DFT results

1. gas-phase proton-transfer reaction HfF4 + HBr → HfBrF3 + HF: ωB97X-D3(BJ) Hf-Br distance (new bond in the first product) 2.48 Å, Hf-Br Mayer bond order (new bond in the first product) 1.06, Hirshfeld charge on the Hf in the first product 0.93 e, H-F distance (new bond in the second product) 0.93 Å, H-F Mayer bond order (new bond in the second product) 0.97